Calculated properties

Task: estimate the r2SCAN+rVV10//rev-vdW-DF2 result for the reaction AlH3(N(CH3)3)* → AlH3* + N(CH3)3* on Ru(0001) precovered with 11.8 F per nm² (in-plane cell area 1.02 nm²) (remark: the same calculation in rev-vdW-DF2 missed its lab check on clean surfaces' barriers; only an estimate, as no saddle converged; the clean surface's value is doubtful).
Answer: energy of the transition state less that on the clean surface, both relative to the gas 1.86 eV